DFT results

We ran HSE06 on the Fe interstitial in alpha-aluminum oxide (charge +1, spin 3/2, about Ci symmetry, nucleus: Al with 6 O at 1.84 to 2.03 Å and 1 Fe at 2.19 Å, 2.19 Å from the atom with the most spin, mean of 2 alike) and found that its ²⁷Al quadrupolar coupling constant is -6.36 MHz, its quadrupolar asymmetry parameter ηQ is 0.01, its net spin within the atom's Voronoi cell is -0.018 electrons, its s-orbital spin population in the atom's PAW sphere is -0.007 electrons, its net p-electron spin within the atom's projector augmented-wave sphere is -0.008 electrons and its atomic d spin population ρd (PAW sphere) is -0.003 electrons.
When a defect pair of O on the N site and a N vacancy in wurtzite aluminum nitride in P63mc, no. 186 (charge +1, spin 1/2, about Cs symmetry, nucleus: Al with 3 N at 1.85 to 1.86 Å and 1 O at 1.90 Å, 3.19 Å from the atom with the most spin) is calculated with r2SCAN on HSE06 geometries, the ²⁷Al quadrupolar coupling constant is 13.8 MHz and the net spin within the atom's Voronoi cell is 0.006 electrons.